ωB97M-V/SMD//B3LYP-D4 gives the transition state in the aqueous cleavage of the Ge-Si bond of GeH2(SiH3)-SiH3 (a cluster model of SiGe) by HF (4 further explicit waters, etchant at 1 mol/L, direct path with no adduct; at this point: Ge-F forms, Ge-Si breaks and 4 H transfers) a Wiberg bond order between the central Ge and the leaving Si of 0.18, an IAO charge on the central Ge atom of 0.61 e, an IAO charge on the leaving Si of -0.02 e and a WBI of the forming Ge–F bond of 0.49.